| crystal | system | theory | remark | result |
|---|---|---|---|---|
| anatase TiO2 supercell of 8 formula units with 1 Ti replaced by Ca and 1 O vacancy | stress-free Cm phase, most stable arrangement tested, ideal anatase frame with a ≤ b | PBEsol on r2SCAN+rVV10 geometries | not checked against measurements; the anatase cell is probably only metastable | average titanium Born charge along a 6.23 e; mean Born charge of titanium in the b direction 5.34 e; average Born effective charge of Ti along the c axis 5.48 e; average calcium Born charge along a 2.76 e; mean Born charge of calcium in the b direction 2.00 e; average Born effective charge of Ca along the c axis 2.79 e |
| SiHCl2 → SiHCl + Cl (gas phase) | - | B2GP-PLYP-D3(BJ)//ωB97X-D3(BJ) | not checked against measurements | bond dissociation energy D_0 3.37 eV |